{"formula": "ordered Hf0.5Zr0.5O2", "sg": "P21", "case": "Sb dopant on a Hf site, ordered alloy", "xc": "HSE06", "distance from the Sb atom to its nearest neighbour, O (charge +1) [Å]": 1.94, "displacement of the Sb atom from the lattice site (charge +1) [Å]": 0.20, "distance from the Sb atom to its nearest neighbour, O (charge -1) [Å]": 2.07, "displacement of the Sb atom from the lattice site (charge -1) [Å]": 0.18}
{"formula": "substrate-free HfO2 film with a thickness of 5 cation layers, cut parallel to the (111) plane of the polar Pca21 crystal", "case": "polar axis along c, 1 H2O adsorbed on each surface per 45 Å² cell", "xc": "r²SCAN on r²SCAN+rVV10 geometries", "remark": "not checked against measurements; sensitive to the arrangement of H", "vacuum level at the polarization's positive face minus that at its negative face [eV]": -2.06}
{"formula": "C54 titanium disilicide", "case": "lattice parameters ordered a < b < c", "xc": "r²SCAN", "remark": "not checked against measurements", "product ρλ of resistivity and mean free path (constant mean free path, along a) [×10⁻¹⁶ Ω m²]": 10.7, "product ρλ of resistivity and mean free path (constant mean free path, along b) [×10⁻¹⁶ Ω m²]": 12.1, "product ρλ of resistivity and mean free path (constant mean free path, along c) [×10⁻¹⁶ Ω m²]": 13.8, "product ρλ of resistivity and mean free path (constant mean free path, averaged over directions) [×10⁻¹⁶ Ω m²]": 12.1}
{"formula": "Cl + Ga system (two neutral atoms in free space)", "case": "lowest state found, referenced to the free atoms", "xc": "scalar-relativistic MP2", "remark": "not checked against measurements", "interaction energy (1.1 Å apart) [eV]": 49.94, "interaction energy (1.2 Å apart) [eV]": 31.33, "interaction energy (1.3 Å apart) [eV]": 18.64, "interaction energy (1.4 Å apart) [eV]": 10.08, "interaction energy (1.5 Å apart) [eV]": 4.388, "interaction energy (1.6 Å apart) [eV]": 0.663}
{"formula": "H3PO4-mediated Si–N bond cleavage in the Si(NH2)2F-N(SiH3)2 cluster model of SiN_x in water", "case": "3 additional explicit water molecules, 1 M etchant, associative mechanism", "xc": "PBE0-D3(BJ)/SMD//B3LYP-D4", "remark": "this method missed its lab check", "Gibbs energy of the third intermediate relative to the separated reactants (adduct, 25 °C) [kJ/mol]": -58.5, "Gibbs energy of the fourth intermediate relative to the separated reactants (adduct, 25 °C) [kJ/mol]": -71.0, "Gibbs energy of the fifth transition state relative to the separated reactants (2 H transfers, 25 °C) [kJ/mol]": -30.0, "Gibbs energy of the fifth intermediate relative to the separated reactants (adduct, 25 °C) [kJ/mol]": -59.0, "Gibbs energy of the sixth transition state relative to the separated reactants (Si-N breaks, 25 °C) [kJ/mol]": -44.6, "Gibbs energy of the product complex relative to the separated reactants (25 °C) [kJ/mol]": -81.2}
{"formula": "bare amorphous InGaZnO4", "case": "surface Ga atom (bonded to 3 O, and to Cl of the adsorbate; 1.9 Å below the adsorbate-free surface's top heavy atom) beside reacted BCl3 (split into BCl2 (on O and Zn) and Cl (on Ga)), coverage 0.86 per nm²", "xc": "HSE06 ΔSCF on r²SCAN+rVV10 geometries", "remark": "its lab check passed, but had no case like this; one small patch, and a learned potential made the glass; its calibration, in a metal, may not carry over; other products may be lower", "core-level Ga 2p3/2 binding energy (from the vacuum level of the adsorbate-free surface, calibrated to one measured line) [eV]": 1123.44}
{"formula": "amorphous-phase AlN", "case": "reaction Al-N + HCl → Al-Cl + H-N of one molecule with one Al-N bond, at one 1.9 Å bond picked as typical, with the attacked Al bonded to 4 N, and the leaving N to 4 Al at angles of 112°, 116° and 121° to the bond, in the product", "xc": "r²SCAN+rVV10", "remark": "a learned potential made the glass; other bonds change too; the molecule falls apart with no barrier; the attacked bond doesn't fully break", "distance from the attacked Al to the leaving N [Å]": 1.90, "distance from the attacked Al to the molecule's Cl [Å]": 2.69, "distance from the molecule's Cl to the transferred H [Å]": 2.21, "distance from the leaving N to the transferred H [Å]": 1.03}
{"formula": "cobalt substituted for silicon at the (110) twin boundary in MnP-structured NiSi", "case": "number of solute atoms per unit GB area = 2.94 nm⁻²", "xc": "PBEsol + Landauer transport", "remark": "the same calculation in r2SCAN missed its lab check on pure metals' clean boundaries; what a magnetic solute adds depends strongly on the functional; may not be converged", "specific resistance of one spin channel alone (spin up) [fΩ m²]": 3.10, "specific resistance of one spin channel alone (spin down) [fΩ m²]": 3.30}
{"formula": "pristine amorphous Al2O3", "case": "reaction SiMe3(NMe2) → SiMe3* + NMe2* (SiMe3(NMe2) = (dimethylamino)trimethylsilane), A = 1.11 nm² per cell", "xc": "rev-vdW-DF2//r²SCAN+rVV10", "remark": "not checked against measurements; one patch of a glass that a learned potential made", "reaction energy (from the separated reactants to the adsorbed products) [eV]": -1.97}
{"formula": "In-Zn-O in the amorphous phase (In:Zn at. ratio 5:1)", "case": "In atom (bonded to 6 O; 3.91 Å from the defect) at interstitial H (charge -1; as a hydroxyl; nearest metals In at 2.6 Å, In at 2.7 Å, In at 2.8 Å, In at 2.9 Å and In at 2.9 Å)", "xc": "HSE06 on r²SCAN geometries", "remark": "such values missed their lab check, which had only other elements; a learned potential made the glass; it may ionize in a larger cell; metals trap two of the electrons, and in HSE06 such forms are almost never as stable as charge +1; includes a lasting rearrangement of the glass", "quadrupole coupling C_Q of ¹¹⁵In [MHz]": 351}
{"formula": "amorphous SiO2 surface with OH at an areal density of 4.1 nm⁻²", "case": "C atom (in C4H8O; bonded to 2 H and 2 C; C-C 1.52 Å) of reacted butanal (inserted into a surface Si-O bond), surface coverage 0.69 nm⁻²", "xc": "HSE06 ΔSCF on r²SCAN+rVV10 geometries", "remark": "its lab check passed, but had no case like this; one small patch, and a learned potential made the glass; the surface is metastable, as it has a lower form; other products may be lower", "core-level C 1s binding energy (from the vacuum level of the adsorbate-free surface, calibrated to one measured line) [eV]": 290.22}
{"formula": "O2 adsorbed on bare rutile TiO2(110)", "case": "coverage 0.87 per nm², intact", "xc": "rev-vdW-DF2//r²SCAN+rVV10", "remark": "not checked against measurements; depends on the slab's thickness", "adsorption energy (negative if bound) [eV]": -0.20}
{"formula": "gas-phase bond fission of VO(NH2)3 yielding V(NH2)3 + O", "xc": "PBE0-D3(BJ)//ωB97X-D3(BJ)", "remark": "not checked against measurements", "bond dissociation energy at 0 K [eV]": 5.99}
{"formula": "cyclo[C(CH2CH3)(SiCl2)CHCHCHCH](ads) → cyclo[C(CH2CH3)(SiCl)CHCHCHCH](ads) + Cl(ads) on the mixed Ru/Si-terminated (110) surface of CsCl-structured RuSi", "xc": "harmonic transition-state theory on RPBE//rev-vdW-DF2", "log10 of the forward rate constant in s⁻¹ (200 °C)": 5.8, "log10 of the forward rate constant in s⁻¹ (300 °C)": 7.0, "log10 of the forward rate constant in s⁻¹ (400 °C)": 7.9, "log10 of the backward rate constant in s⁻¹ (300 °C, per site at unit coverages)": 8.6}
{"formula": "In-Ga-O in the amorphous phase (In:Ga at. ratio 1:5)", "case": "Ga atom (bonded to 4 O; 2.63 Å from the defect) at an O vacancy holding two H (charge +2; as one H on metal and a hydroxyl; the missing O was bonded to 3 Ga; nearest metals Ga at 2.0 Å, Ga at 2.2 Å, Ga at 2.6 Å, Ga at 3.2 Å and Ga at 3.4 Å)", "xc": "r²SCAN", "remark": "not checked against measurements; a learned potential made the glass; without the cell's charged background, about 0.2 eV higher per unit of positive charge; with the core hole its sign may differ", "initial-state Ga 1s binding-energy shift (relative to its element's mean in the defect-free film) [eV]": 0.28, "initial-state Ga 1s binding-energy shift (relative to the same atom without the defect) [eV]": 0.03}
{"formula": "wurtzite GaN with 16.7% Sc on the cation sublattice", "case": "(0001) thin film under +3% biaxial strain, one quasirandom Ga40Sc8N48 supercell", "xc": "r²SCAN+rVV10", "effective coordination number of Ga": 4.0, "mean bond length of Ga [Å]": 1.978, "effective coordination number of Sc": 4.0, "mean bond length of Sc [Å]": 2.100, "effective coordination number of N": 3.9, "mean bond length of N [Å]": 1.993}
{"formula": "P21/c ZrO2 with 12.5% of the cations replaced by Gd, charge-balanced by O vacancies at 3.12% site concentration", "case": "in-plane lattice fixed to the polar phase's (001) plane at 0% biaxial strain, most stable orientation of this phase, one Zr28Gd4O62 special quasirandom structure", "xc": "r²SCAN+rVV10", "volume per cation site [Å³]": 35.66, "mean in-plane stress (positive if tensile) [GPa]": -0.8}
{"formula": "clean (110) surface of tungsten", "case": "C atom (bonded to H, 2 C and Ru; C-C 1.42 to 1.47 Å, C-Ru 2.17 Å) of intact adsorbed Ru(EtCp)2, surface coverage 0.88 nm⁻²", "xc": "PBEsol ΔSCF on r²SCAN+rVV10 geometries", "remark": "not checked against measurements; partly dissociated, with a bond stretched by over 18%", "core-level C 1s binding-energy shift (relative to C bonded to H, 2 C and Ru in gaseous Ru(EtCp)2, 1.43, 1.43 and 2.18 Å from its heavy neighbours, after adding the adsorbate-free surface's work function) [eV]": -0.66}
{"formula": "gas-phase reaction HfCpCl3 + Si(OH)(CH3)(OSiH3)2 → Hf(OSi(CH3)(OSiH3)2)CpCl2 + HCl", "case": "second reactant: a molecular model of a silanol beside a methyl; surface modeled: a low-k organosilicate", "xc": "transition-state theory with Eckart tunneling on PBE0-D3(BJ)//ωB97X-D3(BJ)", "remark": "not checked against measurements; overstated, as the saddle lies below the reactants", "log10 of the rate constant in cm³ molecule⁻¹ s⁻¹ (100 °C, high-pressure limit)": -17.0, "log10 of the rate constant in cm³ molecule⁻¹ s⁻¹ (200 °C, high-pressure limit)": -17.2, "log10 of the rate constant in cm³ molecule⁻¹ s⁻¹ (300 °C, high-pressure limit)": -17.3, "log10 of the rate constant in cm³ molecule⁻¹ s⁻¹ (400 °C, high-pressure limit)": -17.3}
{"formula": "Si(111), with one F on each top Si atom", "case": "etch step (*Si)3SiF + MeOH(g) → (*Si)3Si(OCH3) + HF(g) (MeOH replacing F), 1.15 nm² cell", "xc": "transition-state theory on r²SCAN+rVV10", "remark": "this method missed its lab check on barriers", "log10 of the rate of crossing the barrier in s⁻¹ (from the gas at 1 Torr, per free site, 25 °C)": -7.2, "log10 of the rate of crossing the barrier in s⁻¹ (from the gas at 1 Torr, per free site, 250 °C)": -3.7, "log10 of the rate of crossing the barrier in s⁻¹ (from the gas at 1 Torr, per free site, 600 °C)": -1.7, "log10 of the rate constant of crossing the barrier in s⁻¹ (from the adsorbed state, 25 °C)": -1.2, "log10 of the rate constant of crossing the barrier in s⁻¹ (from the adsorbed state, 250 °C)": 4.6, "log10 of the rate constant of crossing the barrier in s⁻¹ (from the adsorbed state, 600 °C)": 7.7}
{"formula": "the reaction NH2NH* → NHNH* + H* on N/Ti-terminated TiN(100)", "xc": "RPBE//rev-vdW-DF2", "remark": "not checked against measurements", "reaction energy (each species adsorbed separately) [eV]": 0.51}
{"formula": "wurtzite-type AlN with magnesium substituted on 8.33% and hafnium on 8.33% of the cation sites", "case": "(0001) thin film under -2% biaxial strain, one quasirandom Al40Mg4Hf4N48 supercell", "xc": "r²SCAN", "remark": "the same calculation in r2SCAN+rVV10 missed its lab check", "optical permittivity perpendicular to c": 4.45, "optical permittivity along c": 4.72}
{"formula": "In-Ga-Zn oxide (amorphous, 1:3:2 metal atomic ratio)", "case": "O atom (neighbours Ga at 1.84 Å (which has 4 O), Ga at 1.84 Å (3 O), Zn at 2.09 Å (5 O); 2.59 Å from the defect) at an O vacancy (charge +1; the missing O was bonded to 1 In, 1 Ga and 2 Zn; nearest metals Ga at 1.6 Å, Zn at 1.8 Å, In at 2.6 Å, Zn at 2.8 Å and Ga at 3.4 Å)", "xc": "LAK on r²SCAN geometries", "remark": "a learned potential made the glass; this form is never the stable one in HSE06", "net s spin on the atom (in its PAW sphere) [electrons]": 0.004, "net p spin on the atom (in its PAW sphere) [electrons]": 0.062}
{"formula": "In-Zn-O in the amorphous phase (In:Zn at. ratio 1:2)", "case": "O atom (bonded to 3 Zn; 1.53 Å from the defect) at interstitial H (charge +1; as a hydroxyl; nearest metals Zn at 2.3 Å, Zn at 2.4 Å, In at 2.4 Å, Zn at 2.4 Å and In at 2.8 Å)", "xc": "r²SCAN", "remark": "not checked against measurements; a learned potential made the glass; without the cell's charged background, about 0.2 eV higher per unit of positive charge; with the core hole its sign may differ", "initial-state O 1s binding-energy shift (relative to its element's mean in the defect-free film) [eV]": -0.25, "initial-state O 1s binding-energy shift (relative to the same atom without the defect) [eV]": 0.34}